Simulation summary

## IrSi (space group Pnma), P interstitial defect, host Si forced off its site and replaced there by P, exposed to 1 bar PH3 + 1 bar H2, compound formation suppressed
PBEsol on rescaled r²SCAN geometries results
remark: not checked against measurements; the lowest interstitial has a host atom off its site, which may take a high barrier to reach; in the undisturbed crystal it would dissolve less, bind to vacancies more strongly and perhaps move faster
log10 of the equilibrium concentration of dissolved P in atoms per host atom at 100 °C: -25.8
log10 of the equilibrium concentration of dissolved P in atoms per host atom at 400 °C: -13.9
log10 of the equilibrium concentration of dissolved P in atoms per host atom at 800 °C: -8.3